Calculated properties

reaction Ru(chd)(CO)3* → Ru(chd)(CO)2* + CO* on Ru(10-15) precovered with 1.2 chd per nm², 1.69 nm² cell, chd: 1,3-cyclohexadiene
functional: harmonic transition-state theory on optB88-vdW//rev-vdW-DF2
remark: the same calculation in rev-vdW-DF2 missed its lab check on clean surfaces' barriers; an adsorbed state may be short-lived; may be too fast, as any rise to the separated fragments isn't counted
log10 of the forward rate constant in s⁻¹ (200 °C): 8.6
log10 of the forward rate constant in s⁻¹ (300 °C): 9.2
log10 of the forward rate constant in s⁻¹ (400 °C): 9.5